Calculated properties

Formula & Space group & System & Theory & Remark & Result & observed \\
\hline
Ge2Si3 & Cm & - & GFN1-xTB (tight binding) & - & calculated max. energy gap near E_F 0.346 eV; calculated HOMO-LUMO gap 0.346 eV & - \\
chalcopyrite copper aluminium ditelluride & - & Mg(Al) center, 1 in 8 & AM05 & - & calculated max. energy gap near E_F 1.220 eV; calculated HOMO-LUMO gap 0.000 eV & undoped CuAlTe2 (chalcopyrite, I-42d): band gap 2.06 eV (300 K) \\
Al5GaN6 & P31m & C(N) center (site 3 of 3), 5.56% C & DFT (PBE) & - & calculated max. energy gap near E_F 3.319 eV; calculated HOMO-LUMO gap 0.000 eV & - \\
Sn2S3Se & P-1 & neutral S-on-Sn antisite (site 3 of 3), 24-atom cell & HSE03 & - & calculated max. energy gap near E_F 1.215 eV; calculated HOMO-LUMO gap 1.215 eV & - \\
Mg4SnGeSi2N8 & P1 & neutral Mg(Si) center (site 2 of 2), 32-atom cell & r2SCAN meta-GGA & - & calculated max. energy gap near E_F 2.996 eV; calculated HOMO-LUMO gap 0.000 eV & - \\
ordered Mg0.875Zn0.125O & Cmmm & - & MS2 & - & calculated max. energy gap near E_F 3.792 eV; calculated HOMO-LUMO gap 3.792 eV & - \\
CdHgZn2S4 & R3m & P(S) center (next to 1 Hg and 3 Zn), 6.25% P & DFT (PBEsol) & - & calculated max. energy gap near E_F 0.699 eV; calculated HOMO-LUMO gap 0.000 eV & - \\
YAlN2 & R-3m & - & PBE0 & - & calculated max. energy gap near E_F 2.451 eV; calculated HOMO-LUMO gap 2.451 eV & - \\
ordered MoS0.5Se1.5 & P-6m2 & - & PBE+rVV10L & - & calculated max. energy gap near E_F 0.369 eV; calculated HOMO-LUMO gap 0.369 eV & - \\
Ag4HfS4 & I-42m & Se(S) center, 1 in 16 & PBE0@PBE & - & calculated max. energy gap near E_F 2.896 eV; calculated HOMO-LUMO gap 2.896 eV & - \\
GaAl2PAs2 & P3m1 & neutral Ga vacancy, 24-atom cell & DFT (PBEsol) & doubtful: the moment doesn't fit the electron count, so bands are partly filled on this k-mesh & calculated max. energy gap near E_F 0.925 eV; calculated HOMO-LUMO gap 0.000 eV & - \\
In4GaAs2Sb3 & Cm & Al substituting for In (site 3 of 4), 1 in 12 & PBE0 & - & calculated max. energy gap near E_F 0.811 eV; calculated HOMO-LUMO gap 0.811 eV & - \\
ordered GeS0.5Se0.5 & - & neutral Ge(Se) center in a sheet, 32-atom cell & DFT (PBEsol) & - & calculated max. energy gap near E_F 0.606 eV; calculated HOMO-LUMO gap 0.000 eV & - \\
In2GaAlO6 & P-6m2 & neutral V(In) center, 30-atom cell & AM05 & - & calculated max. energy gap near E_F 1.882 eV; calculated HOMO-LUMO gap 0.000 eV & - \\
Cd2AsPSe6 & - & neutral Se(Cd) center (site 2 of 2) in a sheet, 30-atom cell & HSE06@PBE & - & calculated max. energy gap near E_F 1.565 eV; calculated HOMO-LUMO gap 1.565 eV & - \\
α-trigermanium tetranitride & - & C(N) center (site 3 of 4), 1 in 16 & HSE06@PBE & - & calculated max. energy gap near E_F 1.970 eV; calculated HOMO-LUMO gap 1.970 eV; total spin magnetic moment of the cell 1 μ_B; maximum atom-resolved spin moment 0.249 μ_B & - \\
InAl2As2P & P3m1 & neutral P(As) center (next to 4 Al), 54-atom cell & DFT-LDA & - & calculated max. energy gap near E_F 1.243 eV; calculated HOMO-LUMO gap 1.243 eV & - \\
BiSb3S3Te3 & Cm & neutral S(i) center, 30-atom cell & r²SCAN+rVV10 & - & calculated max. energy gap near E_F 0.501 eV; calculated HOMO-LUMO gap 0.501 eV & - \\
PbSi2C3 & P63mc & neutral Si(Pb) center, 36-atom cell & HSE06@PBE & - & calculated max. energy gap near E_F 1.194 eV; calculated HOMO-LUMO gap 1.194 eV & - \\
zinc-blende aluminum monophosphide & - & - & r2SCAN meta-GGA & - & calculated max. energy gap near E_F 1.953 eV; calculated HOMO-LUMO gap 1.953 eV & band gap 2.45 eV (300 K, indirect) \\
orthorhombic perovskite strontium zirconium oxide & Pnma & Pb(Sr) center, 1 in 8 & DFT (PBEsol) & - & calculated max. energy gap near E_F 3.446 eV; calculated HOMO-LUMO gap 3.446 eV & - \\
zinc-blende GaAs & F-43m & - & PW91 & - & calculated max. energy gap near E_F 0.398 eV; calculated HOMO-LUMO gap 0.398 eV & band gap 1.43 eV (bulk) \\
ScAl2N3 & P63mc & C(N) center (next to 3 Al and 1 Sc), 16.7% C & DFT (PBE) & - & calculated max. energy gap near E_F 1.559 eV; calculated HOMO-LUMO gap 0.000 eV & - \\
ordered Ge0.8Si0.2 & Imma & - & DFT (PBE) & - & calculated max. energy gap near E_F 0.301 eV; calculated HOMO-LUMO gap 0.301 eV & Ge0.8Si0.2 (alloy, Fd-3m): band gap 0.86 eV (single crystal) \\
PbGeSi14 & P-42m & - & HSEsol & - & calculated max. energy gap near E_F 0.496 eV; calculated HOMO-LUMO gap 0.496 eV & - \\
ordered InTe0.5Se0.5 & R3m & Bi(Se) center, 1 in 7 & rev-vdW-DF2 & - & calculated max. energy gap near E_F 0.259 eV; calculated HOMO-LUMO gap 0.000 eV & - \\
zinc metagermanate ilmenite & - & Mg(Zn) center, 1 in 8 & HSE06@PBE & - & calculated max. energy gap near E_F 4.028 eV; calculated HOMO-LUMO gap 4.028 eV & - \\
ordered Ge1.5Si1.5N4 & C2 & - & DFT (PBE) & - & calculated max. energy gap near E_F 3.005 eV; calculated HOMO-LUMO gap 3.005 eV & - \\
Pb2ZrTiO6 (lead zirconate titanate 50/50) & Pmm2 & neutral O(i) center, 30-atom cell & revTPSS & - & calculated max. energy gap near E_F 1.642 eV; calculated HOMO-LUMO gap 1.642 eV & - \\
K2PtC2 & P-3m1 & - & r2SCAN meta-GGA & - & calculated max. energy gap near E_F 1.092 eV; calculated HOMO-LUMO gap 1.092 eV & - \\
B2PAs & P-4m2 & - & DFT (PBEsol) & - & calculated max. energy gap near E_F 0.922 eV; calculated HOMO-LUMO gap 0.922 eV & - \\
Sc2Zn2InGaO8 & Cm & neutral V(Sc) center (site 1 of 2), 28-atom cell & DFT (PBEsol) & - & calculated max. energy gap near E_F 1.460 eV; calculated HOMO-LUMO gap 0.000 eV & - \\